Compound; Space group; Case; Functional; Remark; Result
LuPt2Al3; P6/mmm; -; HSE06; -; calculated electronic band gap 0.00 eV
tetragonal Li₂BaSnO₄; I4̄2m, no. 121; -; r2SCAN; -; "orientationally averaged electronic relative permittivity εr,∞ 3.455; isotropically averaged refractive index n(λ → ∞) 1.859; birefringence Δn (ne − no) 0.037"
kesterite Cu₂ZnSnSe₄; I4̄, no. 82; +1.5% shear strain between [110] and [001]; PET-OMAD-S+D3(BJ) (machine-learned potential); -; "strain energy per atom 0.534 meV atom⁻¹; τ_shear 0.518 GPa"
CSi9; R3m; -; HSEsol; -; cell volume per atom 17.9 Å³ per atom
TaFeIrZn; F-43m; -; LDA; without LO-TO splitting; highest phonon wavenumber at q = 0 (without LO–TO splitting) 238 cm-1
MgSiO₃ post-perovskite; -; +2% uniaxial strain along [010]; r²SCAN+D4; -; "strain energy per atom 4.148 meV atom⁻¹; uniaxial stress σ (positive in tension) 8.201 GPa"
orthorhombic HfNbN; Pmn2₁, no. 31; -; PBEsol; -; incompressibility 228 GPa
rhombohedral Sc₂ZnAl₃; R3̄m, no. 166; -; AM05; -; formation energy -0.47 eV atom⁻¹
triclinic C₂BrNO; P1̄, no. 2; at 3 GPa; HSE06+BSE; -; "lowest direct exciton binding energy 2.584 eV; E_opt (first bright exciton) 2.819 eV"
Ga5Al3N6As2; P3m1; -; PBEsol; -; cell volume per atom 13.4 Å³ per atom
orthorhombic MgLuAlO₄; Imma, no. 74; +2% uniaxial strain along [010]; r2SCAN; -; total (electronic + ionic) dielectric constant 12.8
Sn4SSeTe2; R-3m; at 1.5 GPa; LDA; -; cell volume per atom 27.0 Å³ per atom